In2O2BrI (P4mm) | PBE+D3 | volume: 21.5 Å³ per atom